Simulation summary

## reaction Rh(CH2CHCHCH2)(Cp)* → Rh(CH2CHCHCH)(Cp)* + H* on Rh(100)
optB88-vdW//rev-vdW-DF2 results
remark: this method puts whole depositions too far uphill; an adsorbate's ring lies on the surface, and has nearly left its metal
ΔE of reaction with adsorbates at infinite separation: -0.32 eV

## monoclinic ZrO2 [P21/c], Ga on Zr's site next to Nb on Zr's site, charge -1, spin 1/2, about C1 symmetry, nucleus: O with 1 Nb at 1.99 Å, 1 Zr at 2.03 Å and 1 Ga at 2.09 Å, 1.99 Å from the atom with the most spin
DD-PBE0 on HSE06 geometries results
¹⁷O hyperfine coupling (Axx + Ayy + Azz)/3: 3.52 MHz
A_dip(¹⁷O) (A∥ = A_iso + 2A_dip): -2.67 MHz
e²qQ/h for ¹⁷O: 1.17 MHz
∫(ρ↑ − ρ↓) dV over the atom's Voronoi cell: 0.023 electrons

## normal Si-Si bond with 2 extra H atoms near the interface of SiO₂ on the (001) face of Si₀.₇₅Ge₀.₂₅ strained to Si, within Si₀.₇₅Ge₀.₂₅, 1.5 Å from interface no. 1
HISS results
remark: one site in one model; one charge is only metastable; the same calculation in HSE06 missed its lab check
ε(+2/+1) − E_VBM, Si₀.₇₅Ge₀.₂₅: -1.13 eV

## zircon-type hafnium silicate, substitutional F impurity at the O site next to a substitutional Ti impurity at the Hf site, charge 0, spin 1/2, about Cs symmetry, nucleus: O with 1 Si at 1.62 Å, 1 Ti at 2.01 Å and 1 Hf at 2.21 Å, 2.01 Å from the atom with the most spin
r²SCAN on HSE06 geometries results
remark: the sign means little, as η is near 1
e²qQ/h for ¹⁷O: -2.29 MHz

## neutral Lu atom interacting with a neutral Re atom in vacuum, lowest-lying state found, classical elastic scattering, repulsive part of the interaction, vs. relative kinetic energy
scalar-relativistic r²SCAN results
remark: not checked against measurements
momentum-transport cross section for collisions at 100 eV: 4.93 Å²
momentum-transport cross section for collisions at 300 eV: 3.38 Å²
momentum-transport cross section for collisions at 1000 eV: 2.08 Å²
momentum-transport cross section for collisions at 3000 eV: 1.25 Å²

## the reaction MoO2Cl2* → MoO2Cl* + Cl* on Mo(321) precovered with 12.6 NH per nm², 1.11 nm² cell
RPBE//rev-vdW-DF2 results
remark: a bond is so stretched that an adsorbate may be little more than its pieces; it may split as it lands; the saddle has no imaginary mode on a rigid slab; the top lies below the separated reactants or products
activation energy from the adsorbed reactant: -0.05 eV

## c-boron nitride, substitutional C impurity at the N site next to a substitutional C impurity at the N site, charge -1, spin 1/2, about C2v symmetry, nucleus: N with 4 B at 1.55 to 1.58 Å, 2.56 Å from the atom with the most spin, mean of 4 alike
DFT-HSE06 results
spin-up minus spin-down p occupation in the atom's PAW sphere: 0.009 electrons

## SiH4 adsorbed on Si-terminated Mo3Si(110) precovered with 8.9 Cl per nm², 1.35 nm² cell
rev-vdW-DF2 results
intramolecular Si–H bond length of the adsorbed species: 1.49 Å

## iridium monosilicide [Pnma, #62], interstitial Nb (Nbᵢ) diffusion, lattice parameters b < a < c
DFT-r2SCAN results
net atomic charge of Nb from Bader analysis, lowest-energy state: 1.54 e
magnetic moment of Nb in the lowest-energy state: 0 μB
ground-state relaxation volume: 25.5 Å³
minimum Nb-Ir distance in the ground state: 2.63 Å
minimum Nb-Si distance in the ground state: 2.65 Å

## titanium disilicide [Cmcm, #63], substitutional K impurity at the Ti site
RPBE on r²SCAN geometries results
remark: not checked against measurements
K impurity formation energy, referenced to bulk K and bulk Ti: 6.10 eV

## bare TiN (100) substrate, F atom (bonded to C, and to Ti of the surface; one of 2 alike) of intact adsorbed hexafluorobutadiene, θ = 0.86 nm⁻²
r²SCAN ΔSCF on r²SCAN+rVV10 geometries results
remark: not checked against measurements; partly dissociated, with a bond stretched by over 18%; at best metastable, as a reacted form is lower
core-level F 1s binding-energy shift (relative to F bonded to C in gaseous C4F6, which has several such atoms, after adding the adsorbate-free surface's work function): -6.58 eV
initial-state part of the F 1s shift (relative to F bonded to C in gaseous C4F6, which has several such atoms, after adding the adsorbate-free surface's work function): -3.10 eV
final-state (screening) part of the F 1s shift (relative to F bonded to C in gaseous C4F6, which has several such atoms, after adding the adsorbate-free surface's work function): -3.48 eV

## non-crystalline In-Zn oxide of metal composition In:Zn = 1:3, In atom (bonded to 6 O at 2.10 to 2.36 Å), defect-free quenched configuration #7
r²SCAN with semicore states results
remark: such values missed their lab check, which had only other elements; a learned potential made the glass
¹¹⁵In quadrupole coupling C_Q (eQV_zz/h): -188 MHz

## amorphous indium gallium zinc oxide with an atomic ratio of In:Ga:Zn = 1:1:2, Ga atom (bonded to 5 O; 3.72 Å from the defect) at interstitial H (charge -1; as a hydroxyl; nearest metals Zn at 2.4 Å, Zn at 2.5 Å, Zn at 2.6 Å, Zn at 2.7 Å and In at 2.8 Å)
DFT-r2SCAN results
remark: not checked against measurements; a learned potential made the glass; it may ionize in a larger cell; metals trap two of the electrons, and in HSE06 such forms are almost never as stable as charge +1; without the cell's charged background, about 0.2 eV higher per unit of positive charge; with the core hole its sign may differ
Ga 1s binding energy shift in the initial-state approximation, relative to the Ga mean in the pristine film: 0.43 eV
change in the atom's initial-state Ga 1s binding energy on introducing the defect: 0.01 eV

## crystalline Ga₂O₃ [C2/m], etch reaction 1/2 Ga2O3(s) + 3 HCl(g) + en(g) → GaCl3(en)(g) + 1.5 H2O(g) (en = ethylenediamine)
HSE06-D3(BJ)//r²SCAN+rVV10 results
remark: only r2SCAN+rVV10 has a lab check's verdict
ΔE_overall per atom removed: -1.73 eV

## reaction Ru(cymene)(chd)* → Ru(cymene)* + chd* on Ru(0001) precovered with 5.7 NH per nm², 1.59 nm² cell, chd: 1,3-cyclohexadiene, cymene: p-cymene
r²SCAN+rVV10//rev-vdW-DF2 results
remark: the same calculation in rev-vdW-DF2 missed its lab check on clean surfaces' barriers; the barrier may be too high, as the path starts above the reactants' lowest state
activation energy from the adsorbed reactant: 2.45 eV
ETS − E(gas-phase reactant): 1.07 eV

## a single Y adatom on Au(111)
RPBE results
remark: the same calculation in r2SCAN+rVV10 missed its lab check on barriers
lowest hopping diffusion barrier: 0.058 eV
surface exchange barrier: 0.113 eV

## rutile tin dioxide, substitutional Ca impurity at the Sn site, charge 0, spin 1, about C2v symmetry, nucleus: Sn with 6 O at 2.00 to 2.13 Å, 2.13 Å from the atom with the most spin, mean of 2 alike
DD-PBE0 on HSE06 geometries results
remark: the isotropic part lacks core polarization
¹¹⁹Sn isotropic hyperfine parameter: 73.7 MHz
anisotropic ¹¹⁹Sn hyperfine coupling constant b (A∥ = a + 2b): 2.57 MHz

## gallium arsenide, substitutional vanadium impurity at the Ga site, charge-state-specific ground-state geometry
DD-r²SCAN results
algebraically smallest eigenvalue of Pij, the elastic dipole tensor, in the -1 charge state with EF at the valence-band edge (positive if the crystal expands): 0.9 eV
intermediate principal value of the elastic dipole tensor (positive = expansive) for charge state -1, Fermi level at the VBM: 0.9 eV
most positive principal value of the elastic dipole tensor for charge state -1, Fermi level pinned at the VBM (positive for an expansive defect): 4.8 eV

## Si [Fd-3m], interstitial Ag at the perfect screw dislocation, Burgers vector 1/2⟨110⟩, line along ⟨110⟩, core structure: glide set, reconstructed with a double period, one defect per 15.4 Å of line
DFT-r2SCAN results
remark: this method missed its lab check; the clean core has a lower form, which was corrected for
binding energy to the dislocation (positive = attractive) at a Fermi level 0.21 eV above the VBM: 1.49 eV
binding energy to the dislocation (positive = attractive) at a Fermi level 0.57 eV above the VBM: 1.49 eV

## a single In adatom at a B step (with a triangular microfacet) of Hf(0001)
transition-state theory on RPBE with PBEsol's prefactor results
remark: the same calculation in r2SCAN+rVV10 missed its lab check on barriers
on-terrace surface-diffusion hopping rate per path at 25 °C: 2e+09 s⁻¹
on-terrace surface-diffusion hopping rate per path at 100 °C: 8.2e+09 s⁻¹
on-terrace surface-diffusion hopping rate per path at 250 °C: 4.2e+10 s⁻¹
on-terrace surface-diffusion hopping rate per path at 400 °C: 1e+11 s⁻¹

## amorphous indium gallium zinc oxide with an atomic ratio of In:Ga:Zn = 3:1:1, In atom (bonded to 5 O; 3.32 Å from the defect) at an O vacancy with one H 2.7 Å away (charge -1; as H on metal; the missing O was bonded to 2 In and 1 Ga; the metals nearest to the vacant site are In at 1.5 Å, Ga at 1.7 Å, In at 2.9 Å, Zn at 3.2 Å and In at 3.3 Å)
DFT-r2SCAN results
remark: such values missed their lab check, which had only other elements; a learned potential made the glass; metals trap two of the electrons, and in HSE06 such forms are almost never as stable as charge +1; includes a lasting rearrangement of the glass
¹¹⁵In quadrupole coupling C_Q (eQV_zz/h): 156 MHz
EFG tensor asymmetry: 0.59

## wurtzite ZnO [P63mc], As on O's site, net spin 2 μB at charge +1 and 1 μB at charge 0
DFT-HSE06 results
remark: such values missed their lab check
emission FWHM at 0 K for electron capture in charge state +1: 0.35 eV
free-to-bound emission linewidth at 0 K (hole capture in charge state 0): 0.35 eV

## amorphous In-Ga oxide (In:Ga = 1:2), Ga atom (bonded to 4 O; 3.63 Å from the defect) at an O vacancy holding one H (charge +1; as H on metal; the missing O was bonded to 1 In and 2 Ga; nearest metals Ga at 1.9 Å, In at 2.3 Å, Ga at 2.5 Å, Ga at 2.8 Å and Ga at 3.5 Å)
LAK on r²SCAN geometries results
remark: such values missed their lab check; a learned potential made the glass
⁷¹Ga quadrupolar coupling constant C_Q: -16.8 MHz

## aqueous-phase Mo–O bond scission by HF + H₃O⁺ in the MoO₃ model cluster MoO₂(OH)-OMoO₂OH, microsolvated by 3 additional H2O, c(preassociated etchant) = 1 mol/L, entering ligand first adds to the metal center
ωB97M-V/SMD//B3LYP-D4 results
remark: this method missed its lab check; no saddle was found, so a constrained structure stands in for it; includes the metal's uptake of water; the metal may hold too few waters; forms with a further bridge, which can be much lower, were left out
G_rel of the 3rd TS (Mo-O bond-breaking step, T = 25 °C, zero at isolated reactants): 10.6 kJ mol⁻¹

## PF₃-precovered Ir(111) (2.9 PF₃ per nm²) with adsorbed CH₂OH, simulation cell of 1.03 nm² in the surface plane
rev-vdW-DF2 results
Bader charge on the adsorbate (net): -0.06 e
Δφ on adsorption: -0.35 eV
top harmonic vibrational frequency of the adsorbed species: 3542 cm-1

## Zr(NEtMe)4 adsorbed on β-Si3N4(0001) with 6.0 OH and 6.0 NH per nm², coverage 0.67 per nm², reacted: ZrC12H33N4 (with H from the surface, on O)
rev-vdW-DF2//r²SCAN+rVV10 results
remark: not checked against measurements; the surface is metastable, as it has a lower form; other products may be lower
E_ads for reactive adsorption from the gas phase (negative if exothermic): -1.78 eV

## 2H-MoS₂ (P63/mmc) with a substitutional N_S density of 7.7×10²⁰ cm⁻³ (2.08% of the S sublattice), layered bulk crystal, periodic neutral dopants, pristine r2SCAN+rVV10 cell, no SOC
LAK on r²SCAN+rVV10 geometries results
remark: the same calculation in HSE06 missed its lab check; the mass is rough, as the band is strongly mixed
optical effective mass of holes m*_opt: 0.981 m_e
ħω_p: 1.04 eV

## m-phase Hf₀.₅Zr₀.₅O₂ (P21/c) containing aluminum at 9.38% and vanadium at 9.38% of all cations, zero stress, one Hf₁₃Zr₁₃Al₃V₃O₆₄ special quasirandom structure (SQS)
DFT-HSE06 results
mean static dielectric constant at fixed strain: 20.1
lowest principal clamped static permittivity ε^S: 15.9
intermediate principal static dielectric constant at constant strain: 21.2
largest principal static εr at constant strain: 23.3

## zinc-blende SiGe [F-43m], P on Ge's site next to P on Si's site, an ordered alloy, charge +1, spin 1/2, about C3v symmetry, nucleus: Ge with 4 Si at 2.40 Å, 6.19 Å from the atom with the most spin, mean of 3 alike
DFT-HSE06 results
remark: rough, as it's sensitive to the k-mesh; the isotropic part lacks core polarization
⁷³Ge hyperfine principal value A1 (ordered by increasing magnitude): -8.69 MHz
⁷³Ge principal hyperfine coupling constant of intermediate magnitude: -9.07 MHz
largest-magnitude principal value of the ⁷³Ge hyperfine tensor: -11.0 MHz

## vitreous CaMgSi₂O₆, reaction Mg-O + NH3 → Mg-NH2 + H-O of one molecule with one Mg-O bond, at one 2.01 Å bond picked for a low transition state, with the attacked Mg bonded to 4 O, and the leaving O to 1 Si, 2 Mg and 1 Ca at angles of 87°, 113° and 126° to the bond
r²SCAN on r²SCAN+rVV10 geometries results
remark: the same calculation in r2SCAN+rVV10 missed its lab check on reaction energies; a learned potential made the glass; other bonds change too; the search is unsure in glasses with a metal
ΔrE relative to the infinitely separated molecule and glass, negative if exoergic: 0.55 eV

## I/Ge(100), coverage 12.5 I nm⁻², adsorbed on the clean p(2×2) buckled-dimer reconstruction, removal of one surface atom as GeI(g), lateral cell area of 1.28 nm²
r²SCAN+rVV10 results
remark: not checked against measurements; a lower structure may exist; a rebuilt layer, which a real surface needn't reach; an upper bound; may include the layer's own relaxation
removal energy of the most easily removed site found, with surface species providing any ligands: 2.42 eV

## non-crystalline Ga-Zn oxide of metal composition Ga:Zn = 5:1, Ga atom (bonded to 4 O; 1.99 Å from the defect) at an O vacancy (charge 0; the missing O was bonded to 3 Ga; nearest metals Ga at 1.5 Å, Ga at 1.5 Å, Ga at 2.0 Å, Ga at 3.2 Å and Zn at 3.3 Å)
HSE06 on r²SCAN geometries results
remark: such values missed their lab check; a learned potential made the glass
⁷¹Ga quadrupolar coupling constant C_Q: 26.8 MHz